Computed values

- Mg2CoSn [P63/mmc]: r2SCAN meta-GGA (remark: without LO-TO splitting) top zone-centre optical mode 290 1/cm
- monoclinic ordered CdS0.25Se0.75 [Pm, no. 6], ε_biax = +0.8% in the (001) plane: evGW0@r²SCAN calculated band gap 1.45 eV